Within DFT-r2SCAN, triclinic KC<sub>2</sub>O<sub>2</sub>N<sub>5</sub> [#2] is found to have an elastic constant (C44) of 7.7 GPa, an elastic constant (C55) of 8.7 GPa, an elastic constant (C66) of 11.2 GPa, an elastic constant (C14) of -1.4 GPa, an elastic constant (C15) of -2.5 GPa and an elastic constant (C16) of -1.3 GPa. triclinic CoTe<sub>6</sub>O<sub>13</sub> [#2] was studied in r2SCAN+U, where its elastic constant (C45) equals -0.6 GPa, its elastic constant (C46) equals 4.2 GPa and its elastic constant (C56) equals 9.8 GPa.